## process 2 VOF3(cr) → V2F6O2(g), layered structure, space group P21/c, 4 formula units per primitive cell
rev-vdW-DF2 results
remark: this method missed its lab check on differences between like compounds; the volume may be wrong, to judge by measurements
change in zero-point energy on sublimation: -3.4 kJ/mol

## solid V(acac)2O, molecular crystal, space group P-1, 2 formula units per primitive cell
rev-vdW-DF2 results
remark: this method missed its lab check on differences between like compounds
change in zero-point energy on sublimation: -5.8 kJ/mol